Computed values

rev-vdW-DF2 predicts that trigonal Ge₂Ga₂Te₅ (space group P3̄m1, no. 164) has a lattice constant a of 4.123 Å, a lattice constant c of 16.68 Å, a density of 6.237 g/cm³ and a mean distance to the nearest neighbour of 2.839 Å. optB88-vdW predicts that insoluble anhydrite (calcium sulphate) (+1% biaxial strain in (100), no Poisson relaxation) has an electron effective mass of 0.52 m_e. PBE predicts that a two-dimensional (2D) nanosheet of tungsten diselenide (WSe₂) (ε_biax = -1.2% in plane) has a computed band gap of 0.00 eV. r²SCAN predicts that cubic YIr (space group Pm3̄m, no. 221) (in the LuIr lattice) (remark: doubtful: differences from other cells or methods may come from unequal k-meshes, smearings or other settings) has an elastic constant C11 of 57.47 GPa and an elastic constant C12 of 249.3 GPa. PBE+U predicts that monoclinic Co₂AlF₉ (space group C2, no. 5) has a formation energy of -2.74 eV/atom. PBE gives SrCaNCl (space group R3m) (+3.6% biaxial strain in the (0001) plane, other dimensions held) a static dielectric constant of 19.5. PBEsol predicts that monoclinic Al₂GaN₃ (space group Pm, no. 6) has a mean distance from the Al site to its 4 nearest neighbours of 1.897 Å. HSE06 gives a sheet of CdMnCl4 (+2% uniaxial strain in its plane, at right angles to a shortest lattice vector, other dimensions held) an electron affinity of 3.22 eV.